Computed values

Crystal; Symmetry; System; Method; Result
Co2 Ge2 Pd1; P4/mbm; (100) surface, 6.8-Å-thick slab; LDA; magnetic moment 0.23 Bohr magnetons per atom
Cd3 Mg2 S1 Se4; R3m; (11-20) surface, 6.3-Å-thick slab; GGA-PBEsol; surface energy per unit area 0.44 J m-2
Ga3NP2; Imm2; (010) surface, 5.5 Å film; mBEEF; ionization potential (IP) 6.00 eV
Hf1 S2 Se2 Zr1; C2/m; free-standing 2D crystal, number of layers: 5; HSE06+D3(BJ); "calculated smallest valence-to-conduction band gap at the same k-point 1.458 eV; orientationally averaged effective hole mass (harmonic average) 0.242 m₀"